Simulation summary

| formula | case | method | remark | result |
|---|---|---|---|---|
| Cu (111), bare | reaction Ru(tmm)(CO)3 → Ru(tmm)(CO)2* + CO* (Ru(tmm)(CO)3 = tricarbonyl(trimethylenemethane)ruthenium) at a full inhibitor layer of 1-octanethiol (bound by OctSH → C8H17S* + ½ H2; 6.1 per nm²), 1.48 nm² surface unit cell, gas-phase pressure of 10 Pa | transition-state theory on optB88-vdW//r2SCAN+rVV10 | not checked against measurements; a surface atom is drawn up, over an unknown barrier; an inhibitor lifts off the surface, over an unknown barrier; from a constrained structure, not a true saddle; includes a rearrangement of the surface; the final products' energy is unknown; the inhibitors move aside, over an unknown barrier; with estimated vibrations | log10 of the net rate per site in s⁻¹, ignoring competing reactions (150 °C) -54.0; log10 of the net rate per site in s⁻¹, ignoring competing reactions (250 °C) -43.8; log10 of the net rate per site in s⁻¹, ignoring competing reactions (350 °C) -36.9 |
| one N atom replacing one O atom in amorphous In-Ga-Zn oxide (In:Ga:Zn atomic ratio 5:1:6) | O site, pre-defect bonds 2.02/2.03 Å to Zn and 2.17/2.19 Å to In, EF = EC, vs. ½N2 and ½O2 | DD-PBE0 | a learned potential made the glass; not checked against measurements, and a related check on crystals missed; one site in one model | formation energy (charge +1) 5.42 eV; formation energy (charge -1) 4.06 eV |
| gas-phase dissociative ionization e⁻ + HfCp(NMe2) → HfCp + NMe2⁺ + 2 e⁻ | - | B2GP-PLYP-D3(BJ)//ωB97X-D3(BJ) | not checked against measurements; spin-contaminated; a ground state's spin is unsure; the ion is taken intact, though it has a lower isomer | thermochemical threshold energy at 0 K 12.78 eV |
| O_3≡Si• defect near the SiO2/Si(001) interface (model 3) | 3.6 Å into the amorphous SiO2 from interface 2, total charge 0, reaction: Si-H + H′2 → Si-H′ + HH′ | RPBE + transition-state theory with a kT/h prefactor | one path at one site in one model; the same calculation in HSE06 missed its lab check | log10 of the zero-point-corrected forward rate per second (at 125 °C) -14.6; log10 of the zero-point-corrected forward rate per second (at 400 °C) -3.1; log10 of the zero-point-corrected reverse rate per second (at 125 °C) -22.0; log10 of the zero-point-corrected reverse rate per second (at 400 °C) -7.5 |
| (0001) surface of β-Si3N4 with NH2 and NH coverages of 6.0 and 6.0 nm⁻² | Cl atom (in Cl3H3MoN2; bonded to Mo; one of 3 alike) of the adsorbed product of the step N-MoCl4* + N2H4 → N-MoCl3(NHNH2)* + HCl (earlier: MoCl5 binds at N-H and loses Cl as HCl), adsorbate coverage of 0.67 per nm² | HSE06 ΔSCF on r2SCAN+rVV10 geometries | not checked against measurements; the product may have lower forms | core-level Cl 2p3/2 binding-energy shift (relative to Cl bonded to H in gaseous HCl) -5.48 eV |
| cleavage of hydrogen from surface-bound CH3CHCH, with CH2CHCH and H both staying adsorbed, on CoSi2(111) terminated by silicon | - | harmonic transition-state theory on optB88-vdW//rev-vdW-DF2 | the same calculation in rev-vdW-DF2 missed its lab check on barriers | log10 of the forward rate constant in s⁻¹ (200 °C) 1.4; log10 of the forward rate constant in s⁻¹ (300 °C) 3.4; log10 of the forward rate constant in s⁻¹ (400 °C) 4.9; log10 of the backward rate constant in s⁻¹ (300 °C, per site at unit coverages) 5.3 |
| rocksalt MgO | Ni incorporated on the Mg sublattice | DD-RSH-CAM | - | distance from the Ni atom to its nearest neighbour, O (charge +2) 1.95 Å; displacement of the Ni atom from the lattice site (charge +2) 0.00 Å; distance from the Ni atom to its nearest neighbour, O (charge +1) 2.00 Å; displacement of the Ni atom from the lattice site (charge +1) 0.00 Å; distance from the Ni atom to its nearest neighbour, O (charge 0) 2.11 Å; displacement of the Ni atom from the lattice site (charge 0) 0.00 Å |
| surface reaction Hacac(ads) → acac(ads) + H(ads) on Ru(10-15) | Hacac: acetylacetone (enol), acac: acetylacetonate | optB88-vdW//rev-vdW-DF2 | not checked against measurements | reaction energy (each species adsorbed separately) -0.62 eV |
| gas-phase dissociation OEt⁺ (rearranged) → C2H5⁺ + O | parent molecule: ethoxyl radical | ωB97M-V//ωB97X-D3(BJ) | not checked against measurements | dissociation energy at 0 K 5.74 eV |
| gaseous ZrF4(PMe3) | name: tetrafluoro(trimethylphosphine)zirconium | ωB97X-D3(BJ) | - | zero-point energy 3.352 eV |
| yttrium–titanium co-doped tetragonal Hf0.5Zr0.5O2 (P42/nmc), on 12.5% and 6.25% of cation sites respectively, with 3.12% of O sites vacant as compensation | fully relaxed, single Hf13Zr13Y4Ti2O62 SQS | DFT (PBEsol) | the same calculation in r2SCAN+rVV10 missed its lab check; the tetragonal cell is distorted, and is tetragonal only on average | energy relative to the polar Pca21 phase -21.3 meV per formula unit |
| silicon (amorphous, hydrogenated, 10 at.% H, cell formula H12Si108) | one CH4 molecule, most favorable site in one cell, center to nearest glass atom 2.25 Å before insertion, shortest contact after insertion 2.07 Å for H–H, no thermal motion | r2SCAN+rVV10 | a learned potential made the glass | harmonic wavenumber of the guest with the glass held still (highest mode) 3130 cm-1; harmonic wavenumber of the guest with the glass held still (2nd highest mode) 3120 cm-1; harmonic wavenumber of the guest with the glass held still (3rd highest mode) 3100 cm-1; harmonic wavenumber of the guest with the glass held still (4th highest mode) 2990 cm-1; harmonic wavenumber of the guest with the glass held still (5th highest mode) 1520 cm-1; harmonic wavenumber of the guest with the glass held still (6th highest mode) 1510 cm-1 |